Simulation summary

Formula  Space group  Theory  Density of states within about 0.2 eV of the Fermi level [states/eV per atom]
GaBSb2  Aem2, orthorhombic  r2SCAN meta-GGA  0.295